{"formula": "NaLiNb2O6", "sg": "R3", "xc": "HSE06", "remark": "doubtful: it includes the strain energy of another functional's geometry", "enthalpy of mixing ΔH_mix from the R3c end members LiNbO3 and NaNbO3 [meV atom⁻¹]": 16.17}
{"formula": "Nb4Li3NaO12", "sg": "R3", "xc": "PBEsol", "enthalpy of mixing ΔH_mix from the R3c end members LiNbO3 and NaNbO3 [meV atom⁻¹]": 14.05}
{"formula": "Nb4LiNa3O12", "sg": "R3", "xc": "PBEsol", "enthalpy of mixing ΔH_mix from the R3c end members LiNbO3 and NaNbO3 [meV atom⁻¹]": 12.17}